Calculated properties

1. K2RhF6 (space group P-3m1, No. 164), (10-10) slab, 14.8 Å slab: PBEsol E_vac − E_F 5.27 eV
2. Ta2NbC3 (space group P-62m, No. 189), (10-11) slab, 5.0 Å slab: optB88-vdW E_vac − E_F 5.00 eV
3. C54 TiGe2 (space group Fddd, No. 70), (0 0 1) slab, 11.0 Å slab: PBE E_vac − E_F 4.09 eV
4. MgZn2-type ZrRe2, (10-10) slab, 13.7 Å slab: PBE E_vac − E_F 3.88 eV
5. ScZrGa2 (space group Pmmm, No. 47), (1 1 0) slab, 7.2 Å slab: PBEsol E_vac − E_F 4.07 eV
6. WVS3Te (space group Pmn21), sheet, 2 layers: PBE+D3(BJ) (remark: doubtful) E_vac − E_F 5.75 eV
7. B2 CoFe (space group Pm-3m, No. 221), (1 1 0) slab, 9.9 Å slab: PBE E_vac − E_F 4.84 eV
8. FeNiB2 (space group Amm2, No. 38), (0 1 0) slab, 5.7 Å slab: PBEsol E_vac − E_F 4.82 eV